First-principles data

When P42/nmc HfO$_2$ containing 6.25 cation% Si and non-compensating O vacancies on 3.12% of the O sublattice (relaxed lattice parameters and positions (zero stress), one Hf$_{30}$Si$_2$O$_{62}$ SQS, no configurational averaging) is calculated with r²SCAN+rVV10 (remark: the tetragonal cell is distorted, and is tetragonal only on average; the cell is held, and may deform if free), the effective polar-mode frequency is 149 cm^-1.
We ran B2GP-PLYP-D3(BJ)//ωB97X-D3(BJ) on the gas-phase dissociative ionization e⁻ + AlMe2(NiPr2) → AlMe2 + NiPr2⁺ (rearranged) + 2 e⁻ (remark: not checked against measurements) and found that its 0 K thermochemical limit for the reaction is 9.05 eV.